Computed values

Ru(0001) (clean surface), reaction C6H18NSi2* + H2O → SiMe3(NHSiMe3) + OH* at a full inhibitor layer of hexamethyldisilazane (bound by SiMe3(NHSiMe3) → Si2C6H18N* + ½ H2; 1.9 per nm²), at a gas pressure of 10 Pa, in a 1.57 nm² simulation cell | transition-state theory on r²SCAN+rVV10 (remark: this method missed its lab check on layers' densities and losses) | log10 k_des (k_des in s⁻¹) for the gaseous product at 250 °C 8.4 | log10 of the reactive sticking probability at 250 °C -5.2
gas-phase reaction BHBr2 → BBr + HBr | PBE0-D3(BJ)//ωB97M-V (remark: the same calculation in ωB97M-V missed its lab check on main-group barriers; the saddle lies below the separated products) | one-step enthalpy of activation, 298 K 327.1 kJ mol⁻¹
amorphous SiO₂ with 4.1 OH per 100 Å² of surface, reaction O-H* + Hf(OiPr)4 → O-Hf(OiPr)3* + iPrOH (Hf(OiPr)4 = tetraisopropoxohafnium) at a full inhibitor layer of (dimethylamino)trimethylsilane (bound by SiMe3(NMe2) + H* → SiC3H9* + C2H7N; 2.8 per nm²), cell footprint 1.45 nm² | HSE06-D3(BJ)//r²SCAN+rVV10 (remark: not checked against measurements; one patch of a glass that a learned potential made; the slab has a lower form) | TS energy relative to separated reactants 0.53 eV | activation energy from the adsorbed state 1.44 eV | ΔE_TS, inhibited minus uninhibited surface, each at its best site 1.88 eV | reaction energy before product desorption, relative to the separated reactants 0.38 eV | reaction energy from the separated reactants to the separated products 0.44 eV
NaPd₃Si₂ (Imm2), lattice parameters ordered b > a > c | DFT-r2SCAN | lattice constant a 7.058 Å | lattice parameter b 9.746 Å | unit-cell parameter c 5.696 Å
rutile titanium dioxide (P4₂/mnm), interstitial Co atom (Coᵢ) | DD-RSH-CAM (remark: a lower state may be missing; less sure for a partly filled d or f shell; a charge may not be stable; this method missed its lab check) | (3+/4+) thermodynamic transition level above the valence band edge 0.08 eV | (3+/4+) thermodynamic transition level below the conduction band edge 4.00 eV
gaseous SiCl2Br⁺, singlet, cation of: bromodichlorosilyl radical | ωB97X-D3(BJ) | harmonic frequency 1 of 6 (lowest to highest) 153 cm-1 | harmonic frequency 2 of 6 (lowest to highest) 172 cm-1 | harmonic frequency 3 of 6 (lowest to highest) 232 cm-1 | harmonic frequency 4 of 6 (lowest to highest) 400 cm-1 | harmonic frequency 5 of 6 (lowest to highest) 701 cm-1 | harmonic frequency 6 of 6 (lowest to highest) 762 cm-1
beta-Si3N4 (P63/m), H on N's site, 2c (on the threefold axis) N site, neutral, H relaxed off the site | DFT-PBEsol (remark: its small supercell probably lowers the symmetry; rough, as an atom is too loosely held to be harmonic) | smallest eigenvalue of the on-site force-constant matrix of H 1.4 eV/Å² | middle eigenvalue of the on-site force-constant matrix of H 2.6 eV/Å² | H self-force constant along the stiffest principal axis 21.7 eV/Å²
the reaction cyclo[C(CHCH3)CHCHCHCH]* → cyclo[C(CHCH2)CHCHCHCH]* + H* on Ni(111) | harmonic transition-state theory on RPBE//rev-vdW-DF2 | log₁₀ of the forward rate constant k_f (s⁻¹) at 200 °C 6.2 | log₁₀ of the forward rate constant k_f (s⁻¹) at 300 °C 7.4 | log₁₀ of the forward rate constant k_f (s⁻¹) at 400 °C 8.2 | 300 °C reverse rate constant per site at unit coverages, log10(k/s⁻¹) 7.5 | log10 of the reaction probability per gas-surface collision at 300 °C -3.9
isolated HfO₂(111) slab of 3 cation planes built from the cubic P-43m phase, bare slab, symmetry preserved | r²SCAN+rVV10 (remark: not checked against measurements; keeps its phase only while its symmetry is held) | layer-averaged cation Bader charge (cation layer 1, numbered from the side with the higher vacuum level) 2.67 e | layer-averaged cation Bader charge (cation layer 2, numbered from the side with the higher vacuum level) 2.69 e | layer-averaged cation Bader charge (cation layer 3, numbered from the side with the higher vacuum level) 2.68 e
AlMeCl2 adsorbed on bare Ir(111), molecular adsorption, coverage 0.98 nm⁻² | rev-vdW-DF2 (remark: the same calculation in r2SCAN+rVV10 missed its lab check; counts from the monomer, though the vapour can be largely dimers) | E_ads (negative for stable adsorption) -1.94 eV
O-deficient site (V_O) with added H close to the a-Al₂O₃/a-InGa₃Zn₂O₈ interface, z = 1.1 Å into amorphous InGa₃Zn₂O₈, with z = 0 at interface 1 | TASK (remark: one site in one model; shallow levels aren't counted; the passivant doesn't stay bonded at the defect; includes a wider rearrangement of the stack) | lowest-formation-energy charge state with the Fermi level at the valence band edge of amorphous InGa₃Zn₂O₈ 3 e | most stable charge state when E_F lies at the CBM of a-InGa₃Zn₂O₈ 1 e
aqueous oxidation of the Ge-Ge bond of GeH(SiH3)2-GeH3 (a cluster model of SiGe) by peracetic acid, microsolvated by 3 additional waters, 1 mol/L etchant, concerted oxidation | PBE0-D3(BJ)/SMD//B3LYP-D4 (remark: this method missed its lab check; B3LYP-D4 and ωB97M-V disagree, so the saddle may be misplaced; ωB97M-V's barriers for Ge and SiGe are far above those from measured etch rates) | effective activation Gibbs energy at 25 °C (maximum rise above the lowest preceding minimum, reactants included) 135.2 kJ mol⁻¹ | log10 of the reaction rate per bond in 1/s from the Eyring equation at 25 °C with 1 M etchant -10.9
amorphous Al2O3 with 7.2 OH per nm², 1,3-dimethylimidazol-2-ylidene adsorbed, 1.11 nm² cell, gas at 10 Pa | transition-state theory on ωB97M-V//r²SCAN+rVV10 (remark: not checked against measurements; one patch of a glass that a learned potential made; the slab has a lower form) | log10(equilibrium coverage) of the molecularly adsorbed species at 250 °C, as a fraction of sites and with reactions neglected 0.0
amorphous In-Ga-Zn-O (In:Ga:Zn = 4:2:3), O atom (neighbours Ga at 1.87 Å (which has 5 O), Zn at 1.97 Å (4 O), In at 2.11 Å (6 O); 3.07 Å from the defect) at an O vacancy (charge 0; the missing O was bonded to 1 In, 1 Ga and 1 Zn; nearest metals In at 1.4 Å, Zn at 1.9 Å, Zn at 2.7 Å, Ga at 3.1 Å and In at 3.4 Å) | HSE06 on r²SCAN geometries (remark: such values missed their lab check; a learned potential made the glass) | C_Q(¹⁷O) 3.69 MHz | electric field gradient asymmetry parameter 0.53
C15 Al₂Ca (Fd-3m) | PBEsol + Boltzmann transport (remark: the same calculation in r2SCAN missed its lab check) | carrier mean free path of the electrons at 295 K, as the ρλ product over the electron-phonon resistivity 11.2 nm | current-weighted electron mean free path at 295 K 11.6 nm
aluminum replacing hafnium paired with a vacancy of oxygen at the 180-degree domain wall on (010) in polar orthorhombic (Pca21) Hf₀.₅Zr₀.₅O₂, tetragonal pattern preserved, polar layers aligned, layered cation ordering along c, charge state +1, defect at (0, 0, 0) and (0.25, -0.25, -0.25) in the nonpolar parent cell, 3-fold coordinated O site, one defect per 53 Å² of wall area, wall motion with O remaining inside its cation tetrahedron | r²SCAN+rVV10 (remark: not checked against measurements) | activation energy for motion of an equal area of pristine domain wall 0.141 eV